Simulation summary

According to r2SCAN+rVV10, a bilayer of GaSe-type Ga2SeTe (Te-Ga-Ga-Se from the bottom) on ZrSe2 with its upper layer shifted 5/12 of the cell's long diagonal from AbC CbbC stacking (sites lettered from the bottom, anions in capitals, strained to a common lattice, AbC AccA is at 1/3) (remark: not checked against measurements; rough, as the gap is nearly or fully closed) has an energy relative to AbC AccA stacking of 11.19 meV per unit cell, an interlayer distance between facing atomic planes of 3.382 angstrom and a change in electrostatic potential from the bottom vacuum to the top vacuum of -209.9 mV.